{"formula": "Ba2N2S", "sg": "C2/c", "xc": "HSE06", "maximum absolute local magnetic moment on N (atomic-sphere integration) [μB]": 0.25}